{"formula": "SiBrCl3(a) → SiCl3(a) + Br(a) on the Si-terminated (111) face of TiSi2, Strukturbericht C54", "xc": "harmonic transition-state theory on RPBE//rev-vdW-DF2", "log10 of the backward rate constant in s⁻¹ (300 °C, per site at unit coverages)": 2.2, "log10 of the reaction probability per collision from the gas (300 °C)": -12.6}
{"formula": "β-Si3N4(10-10) slab with 2.3 HF adsorbed per nm² of its initially bare face", "case": "1.32 nm² cell", "xc": "HSE06//r2SCAN+rVV10", "remark": "a rebuilt layer, which a real surface needn't reach", "highest occupied level of the slab's upper half (relative to vacuum) [eV]": -6.39, "lowest unoccupied level of the slab's upper half (relative to vacuum) [eV]": -2.46}
{"formula": "amorphous SiO2 with 4.1 OH/nm²", "case": "reaction Ru(tmm)(CO)3 → Ru(tmm)(CO)2* + CO (Ru(tmm)(CO)3 = tricarbonyl(trimethylenemethane)ruthenium) at a full inhibitor layer of (3-aminopropyl)triethoxysilane (bound by APTES + H* → SiC7H18NO2* + C2H6O; 1.4 per nm²), less one molecule per cell,, 1.45 nm² cell", "xc": "r2SCAN+rVV10", "remark": "not checked against measurements; one patch of a glass that a learned potential made; the slab has a lower form", "transition-state energy (relative to the separated reactants) [eV]": 1.03, "activation barrier (from the adsorbed state) [eV]": 1.81, "shift of the transition-state energy by the inhibitor (inhibited less uninhibited surface, each at its best site) [eV]": -0.01, "reaction energy (from the separated reactants to the adsorbed products) [eV]": 0.70, "reaction energy (from the separated reactants to the separated products) [eV]": 1.08}
{"formula": "gas-phase dissociative electron attachment e⁻ + Mo(O)Et → MoO⁻ + C2H5", "xc": "CCSD(T)//ωB97X-D3(BJ)", "remark": "not checked against measurements; some of this molecule's thresholds have a large triples correction; a ground state's spin is unsure", "thermochemical threshold energy at 0 K [eV]": 1.50}
{"formula": "silyl-transfer reaction IrCl(CO)3 + SiH4 → Ir(SiH3)(CO)3 + HCl in the gas phase", "xc": "ωB97X-D3(BJ)", "transition-state entropy at 298 K and 1 bar (relative to the separated reactants, singlet path, step 1 of 2) [J/(mol K)]": -147.5, "zero-point contribution to the transition-state enthalpy (relative to the separated reactants, singlet path, step 1 of 2) [kJ/mol]": 4.7}
{"formula": "Ruddlesden-Popper Sr3Ti2O7", "case": "(001) film at 0% biaxial strain, space group I4/mmm, the ideal Ruddlesden-Popper cell's axes a ≤ b, single domain at 0 K and fixed strain", "xc": "DFT (LDA)", "remark": "the same calculation in r2SCAN+rVV10 missed its lab check", "mean static permittivity": 89.9, "static permittivity normal to the film": 27.0, "static permittivity along a": 121, "static permittivity along b": 121, "static permittivity along c": 27.0}
{"formula": "diamond cubic Si", "sg": "Fd-3m", "case": "interstitial Si, charge +1, spin 1/2, about C3v symmetry, nucleus: Si with 4 Si at 2.35 to 2.37 Å, 4.49 Å from the atom with the most spin, mean of 3 alike", "xc": "DFT-HSE06", "remark": "this charge is never the stable one", "net spin on the atom (in its Voronoi cell) [electrons]": 0.026, "net s spin on the atom (in its PAW sphere) [electrons]": 0.007, "net p spin on the atom (in its PAW sphere) [electrons]": 0.008}
{"formula": "NiSi", "sg": "Pnma", "case": "0.2 at.% excess Si", "xc": "r2SCAN + transition-state theory with r2SCAN vibrations", "remark": "this method missed its lab check on diffusion in compounds; a lower path may exist", "Arrhenius activation energy at 300 °C of the net-transport (not tracer) diffusivity of Si (along b) [eV]": 1.95, "log10 of the net-transport (not tracer) diffusivity of Si in cm²/s at 100 °C (along b)": -32.0, "log10 of the net-transport (not tracer) diffusivity of Si in cm²/s at 300 °C (along b)": -22.6, "log10 of the net-transport (not tracer) diffusivity of Si in cm²/s at 400 °C (along b)": -20.1, "prefactor of the net-transport (not tracer) diffusivity of Si (along b) [cm²/s]": 3e-06, "activation volume of the net-transport (not tracer) diffusivity of Si (along b) [atomic volumes]": 0.57}
{"formula": "amorphous gallium zinc oxide with an atomic Ga:Zn ratio of 1:1", "case": "Ga atom (neighbours O at 1.84, 1.84 and 1.88 Å; nearest metal Zn at 2.80 Å; 4.36 Å from the defect) with the most spin in its sphere at an O vacancy holding one H (charge 0; as H on metal; the missing O was bonded to 1 Ga and 3 Zn; nearest metals Zn at 1.7 Å, Zn at 2.0 Å, Ga at 2.2 Å, Zn at 2.3 Å and Ga at 3.3 Å)", "xc": "LAK on r2SCAN geometries", "remark": "a learned potential made the glass; this form is never the stable one in HSE06", "net s spin on the atom (in its PAW sphere) [electrons]": 0.111, "net p spin on the atom (in its PAW sphere) [electrons]": 0.121, "net d spin on the atom (in its PAW sphere) [electrons]": 0.004}
{"formula": "dissociation of adsorbed AlHI into AlH* and I* on Al-terminated Al3Ti(110)", "xc": "harmonic transition-state theory on optB88-vdW//rev-vdW-DF2", "remark": "the same calculation in rev-vdW-DF2 missed its lab check on barriers", "log10 of the forward rate constant in s⁻¹ (200 °C)": 11.7, "log10 of the forward rate constant in s⁻¹ (300 °C)": 11.9, "log10 of the forward rate constant in s⁻¹ (400 °C)": 12.1, "log10 of the backward rate constant in s⁻¹ (300 °C, per site at unit coverages)": 12.5}
{"formula": "amorphous form of InGaZnO4", "case": "In atom (bonded to 6 O at 2.15 to 2.24 Å), defect-free, quenched sample 7", "xc": "DFT-r2SCAN", "remark": "such values missed their lab check, which had only other elements; a learned potential made the glass", "quadrupole coupling C_Q of ¹¹⁵In [MHz]": 90, "field-gradient asymmetry η": 0.78}
{"formula": "gaseous HNEt2", "case": "name: diethylamine", "xc": "binary-encounter-Bethe (BEB) theory on Hartree-Fock orbitals with an ωB97M-V threshold", "remark": "not checked against measurements", "total electron-impact ionization cross section at 10 eV [Å²]": 0.203, "total electron-impact ionization cross section at 12 eV [Å²]": 0.515, "total electron-impact ionization cross section at 15 eV [Å²]": 1.44, "total electron-impact ionization cross section at 20 eV [Å²]": 4.23, "total electron-impact ionization cross section at 30 eV [Å²]": 8.62, "total electron-impact ionization cross section at 50 eV [Å²]": 12.4}
{"formula": "nitrogen substituting for oxygen in amorphous indium gallium oxide with In:Ga = 1:5", "case": "at an O site originally bonded to Ga at 1.84 Å, Ga at 1.84 Å, Ga at 1.92 Å", "xc": "DD-PBE0", "remark": "a learned potential made the glass; not checked against measurements, and a related check on crystals missed; a single hole may be bound too weakly; one site in one model; includes a lasting rearrangement of the glass", "effective correlation energy U [eV]": -0.23}
{"formula": "(110) surface of molybdenum with a 2×1 superstructure of oxygen in threefold hollows at half-monolayer coverage", "case": "Si atom (bonded to 2 H, and to 3 Mo of the surface) of intact adsorbed Si2H6, coverage 0.89 per nm²", "xc": "PBEsol ΔSCF on r2SCAN+rVV10 geometries", "remark": "not checked against measurements; partly dissociated, with a bond stretched by over 18%", "core-level Si 2p3/2 binding-energy shift (relative to Si bonded to 3 H and Si in gaseous Si2H6, after adding the adsorbate-free surface's work function) [eV]": -1.97}
{"formula": "α-MoO3", "case": "K at an interstitial site (K_i)", "xc": "r2SCAN+rVV10", "remark": "this charge state isn't settled", "distance from the K atom to its nearest neighbour, O (charge 0) [Å]": 2.27}
{"formula": "gaseous NHMe", "case": "name: methylaminyl radical", "xc": "B2GP-PLYP-D3(BJ)//ωB97X-D3(BJ)", "remark": "not checked against measurements", "vertical ionization energy [eV]": 10.52, "adiabatic ionization energy (the cation is rearranged) [eV]": 5.96, "vertical electron affinity [eV]": 0.23, "anion vertical detachment energy [eV]": 0.41}
{"formula": "monoclinic (P21/c) HfO2 with Cd on 6.25% of the cation sites and compensating vacancies on 3.12% of the O sites", "case": "stress-free, one quasi-random Hf30Cd2O62 cell", "xc": "r2SCAN+rVV10", "mean Bader charge of Cd [e]": 1.32, "mean Bader charge of Hf [e]": 2.72, "mean Bader charge of O [e]": -1.36}
{"formula": "Ce-doped orthorhombic Pbcn HfO2 with 6.25% of cation sites doped", "case": "clamped to the polar phase's (001) plane at -2% biaxial strain, in its own lowest orientation, one quasi-random Hf30Ce2O64 cell", "xc": "r2SCAN+rVV10", "remark": "not checked against measurements", "shortest edge of the pseudocubic cell [Å]": 4.945, "middle edge of the pseudocubic cell [Å]": 5.147, "longest edge of the pseudocubic cell [Å]": 5.721}
{"formula": "ZnO", "case": "Al–Mg defect pair (Al_Zn–Mg_Zn), charge +1", "xc": "DFT-r2SCAN", "remark": "such values missed their lab check, which had only other elements", "initial-state Zn 2p binding-energy shift from the perfect crystal (mean over 4 atoms 2.8 Å from the defect's centre) [eV]": 0.58, "initial-state Zn 2p binding-energy shift from the perfect crystal (one atom 4.0 Å from the defect's centre) [eV]": 0.54, "initial-state Zn 2p binding-energy shift from the perfect crystal (mean over 2 atoms 4.6 Å from the defect's centre) [eV]": 0.53}
{"formula": "interstitial O in a stack of amorphous HfO2 between W(110) electrodes with 6.2 more O per nm²", "case": "1.4 Å from the electrode's outer plane at interface 2, 8.8×10¹³ per cm²", "xc": "DFT-PBEsol", "remark": "one site in one model; not checked against measurements", "formation energy at the electrode's Fermi level (against O2 molecules) [eV]": -4.17}
{"formula": "the gas-phase reaction HfCpCl3 + Si(NH2)4 → Hf(NH2)CpCl2 + SiCl(NH2)3", "case": "second reactant: a molecular model of an amino group; surface modeled: silicon nitride", "xc": "ωB97X-D3(BJ)", "Hf-Cl distance (reacting bond in the first reactant) [Å]": 2.35, "Hf-Cl Mayer bond order (reacting bond in the first reactant)": 1.10, "Hirshfeld charge on the Hf in the first reactant [e]": 0.56, "Si-N distance (reacting bond in the second reactant) [Å]": 1.72, "Si-N Mayer bond order (reacting bond in the second reactant)": 1.18, "Hirshfeld charge on the Si in the second reactant [e]": 0.46}
{"formula": "gaseous ReF4", "case": "name: rhenium tetrafluoride", "xc": "ωB97X-D3(BJ)", "zero-point energy [eV]": 0.235, "lowest harmonic wavenumber [cm-1]": 122, "highest harmonic wavenumber [cm-1]": 736}
{"formula": "Al(N(CH3)2)(iPr-amd) adsorbed on Al/Co-terminated CoAl(110)", "case": "iPr-amd: N,N'-diisopropylacetamidinate", "xc": "RPBE//rev-vdW-DF2", "remark": "the same calculation in rev-vdW-DF2 missed its lab check", "formation energy (against Al(s), CH4(g), NH3(g) and H2(g)) [eV]": 8.85}
{"formula": "wurtzite Ga0.75Sc0.25N with 4.17% Lu on the cation sublattice", "case": "stress-free, one quasi-random Ga34Sc12Lu2N48 cell, uniform polarization reversal through the layered hexagonal structure", "xc": "r2SCAN+rVV10", "remark": "this method missed its lab check; real films switch at far lower fields", "intrinsic coercive field from the path's steepest slope (forward) [MV/cm]": 23.3, "intrinsic coercive field from the path's steepest slope (backward) [MV/cm]": 23.0}
{"formula": "amorphous indium gallium oxide with an atomic In:Ga ratio of 2:1", "case": "In atom (bonded to 6 O; 2.69 Å from the defect) at interstitial H (charge +1; as a hydroxyl; nearest metals Ga at 2.5 Å, Ga at 2.6 Å, In at 2.7 Å, In at 2.8 Å and In at 2.9 Å)", "xc": "LAK on r2SCAN geometries", "remark": "such values missed their lab check, which had only other elements; a learned potential made the glass", "quadrupole coupling C_Q of ¹¹⁵In [MHz]": 267}
{"formula": "c-[CH2CH2CH2CHCH] adsorbed on TaSi2(10-12) with Si termination", "xc": "rev-vdW-DF2", "remark": "this method missed its lab check on binding energies", "harmonic free energy of adsorption at 10 Pa (200 °C) [eV]": 0.33, "harmonic free energy of adsorption at 10 Pa (300 °C) [eV]": 0.61, "harmonic free energy of adsorption at 10 Pa (400 °C) [eV]": 0.89}
{"formula": "gas-phase reaction cyclo[C(CH2CH3)CH2CH2CHCHCH] → cyclo[C(CH2CH3)CH2CHCHCHCH] + H", "xc": "r2SCAN+rVV10//PBE0-D3(BJ)", "remark": "not checked against measurements", "reaction enthalpy at 298 K [kJ/mol]": 285.7}
{"formula": "H_i at the Σ3 (112)[1-10] STGB in CsCl-type RuAl", "case": "1.15 solute atoms per nm²", "xc": "DFT-PBEsol", "remark": "not checked against measurements", "segregation energy from the same sort of site in bulk RuAl (negative if bound) (most stable site) [eV]": -0.35}
{"formula": "B + Ne system (two neutral atoms in free space)", "case": "lowest electronic state found, relative to the separate atoms", "xc": "scalar-relativistic MP2", "remark": "not checked against measurements", "interaction energy (1.3 Å apart) [eV]": 3.522, "interaction energy (1.4 Å apart) [eV]": 2.679, "interaction energy (1.5 Å apart) [eV]": 2.070, "interaction energy (1.6 Å apart) [eV]": 1.604, "interaction energy (1.8 Å apart) [eV]": 0.939, "interaction energy (2 Å apart) [eV]": 0.522}
{"formula": "Ni + I system (two neutral atoms in free space)", "case": "lowest electronic state found, relative to the separate atoms", "xc": "scalar-relativistic ωB97M-V", "remark": "not checked against measurements", "interaction energy (2.2 Å apart) [eV]": -2.859}
{"formula": "gas-phase reaction BCl3 + HF → BFCl2 + HCl", "xc": "ωB97M-V//PBE0-D3(BJ)", "remark": "not checked against measurements; the barrier from the reactants' complex may be much higher", "activation enthalpy at 298 K (one step, from separated reactants) [kJ/mol]": 57.3, "Gibbs energy of activation at 298 K and 1 bar (one step, from separated reactants) [kJ/mol]": 97, "Gibbs energy of activation at 500 K and 1 bar (one step, from separated reactants) [kJ/mol]": 125, "Gibbs energy of activation at 700 K and 1 bar (one step, from separated reactants) [kJ/mol]": 152}
{"formula": "the gas-phase ion-pair formation e⁻ + HMe-amd → CH3NHC(CH3)NCH2⁺ + H⁻ + e⁻", "case": "parent molecule: N,N'-dimethylacetamidine", "xc": "CCSD(T)//ωB97X-D3(BJ)", "remark": "not checked against measurements", "thermochemical threshold energy at 0 K [eV]": 8.62}